Computed values

Calculations on yttrium trihydride (space group Pm-3m) with PBE yield a density ρ of 1.994 g/cc, an average nearest-neighbor distance of 2.123 Å, an a-axis length of 4.246 Å and a mean H-site bond distance (CN = 2) of 2.123 Å. In the lab, YH3 (hexagonal, P-3c1) shows a density of 3.946 g/cm³.
Calculations on Au4InSi (space group C2) with PBEsol yield a formation energy of -0.07 eV/atom.
Calculations on ScInAlN3 (space group P3m1) with LDA (remark: doubtful) yield a mh* (harmonic average over directions) of 0.704 m_0.
With LDA, we obtain for MgBe2P2 (space group P-3m1) (under uniaxial strain of -2.4% in the [11-20] direction) a strain energy of 5.003 meV per atom and an applied uniaxial stress (σ > 0 for tension) of -4.883 GPa.
Calculations on ordered AlP0.75As0.25 (space group Pm) (ε_biax = +1.5% in the (100) plane) with PET-OMAD-S+D3(BJ) (machine-learned potential) yield a strain energy of 4.350 meV per atom and an average in-plane stress (tensile positive) of 2.248 GPa.
With GW (G0W0@PBE), we obtain for SnSiO4 (space group Cmmm) (+0.75% biaxial strain in the (001) plane) a calculated minimum vertical band gap of 3.992 eV.
With HSE03, we obtain for ordered CuCl0.25I0.75 (space group Cm) (under 0.5 GPa pressure) a calculated minimum vertical band gap of 2.099 eV.
With PET-MAD-S 1.6 (machine-learned potential), we obtain for NbSi7C8 (space group P3m1) (ε_biax = +1.5% in the (0001) plane) a strain energy of 7.783 meV per atom and an average in-plane stress (tensile positive) of 7.517 GPa.
Calculations on ordered Zn0.25Cd0.75S (space group Cm) (under uniaxial strain of +2% in the [001] direction) with Stillinger-Weber (force field) yield a strain energy of 2.904 meV per atom and an applied uniaxial stress (σ > 0 for tension) of 2.004 GPa.
With PBEsol+D3(BJ), we obtain for high quartz (silicon dioxide) (remark: doubtful) a mh* (harmonic average over directions) of 2.401 m_0.
Calculations on Be12Ta (space group I4/mmm) with WC yield a density of states N(E) averaged over approximately EF ± 0.4 eV of 0.184 states/eV per atom.
Calculations on yttrium tantalate (space group P21) (+1.12% shear deformation between [001] and [010]) with PBE yield a mh* (harmonic average over directions) of 1.857 m_0.
Calculations on nickel (space group I4/mmm) (under 8 GPa pressure) with AM05 yield a net spin moment of 0.58 μB/atom. When Ni (fcc, Fm-3m) at ambient pressure is measured, the saturation moment per atom is 0.604 μB (0 K).
With LDA, we obtain for CdSn2ZnO4 (space group Imm2) an electron effective mass of 0.80 m_0.
With GW (G0W0@PBE), we obtain for InGaAl2P4 (space group R3m) a calculated minimum vertical band gap of 2.154 eV.
With r2SCAN, we obtain for Cd3Zn2S3Se2 (space group Cm) (+2.25% [001] uniaxial strain, lateral dimensions fixed) a mh* (harmonic average over directions) of 0.332 m_0, a strain energy of 3.638 meV per atom and an applied uniaxial stress (σ > 0 for tension) of 2.378 GPa.
With rev-vdW-DF2, we obtain for ZrTi3Nb2N6 (space group P4/mmm) a density of states N(E) averaged over approximately EF ± 0.4 eV of 0.451 states/eV per atom.
Calculations on Zn6SeTe5 (space group P-3m1) with PBEsol yield a formation energy of -0.19 eV/atom.
Calculations on PbZn5STe5 (space group P3m1) with r2SCAN yield a volume per atom of 29.3 Å³/atom.
With PET-OMat-S (machine-learned potential), we obtain for CrNbCN (space group R3m) a lowest q = 0 optical phonon frequency ν_opt (minus sign if imaginary) of 165.8 cm^-1.
Calculations on Ti4Co7Al6 (space group Im-3m) with PBEsol yield a volume per atom of 12.9 Å³/atom.
Calculations on 2H-tungsten diselenide with HSE06 yield a calculated band gap of 1.43 eV. When it is measured, the band gap is 1.2 eV (indirect).
Calculations on Nb4VC2N3 (space group P-6m2) with PET-MAD-S 1.6 (machine-learned potential) yield a bulk modulus K of 251 GPa.
Calculations on Co3Al2C (space group P4332) with PBE yield an a-axis length of 6.289 Å.